{"compound": "cubic diamond (C)", "system": "nitrogen–oxygen complex (NC–OC), charge +1, C3v symmetry", "method": "RPBE at r2SCAN's lattice", "mean distance from N to 3 C neighbours (for the defect's N) [Å]": 1.457, "mean distance from O to 3 C neighbours (for the defect's O) [Å]": 1.518}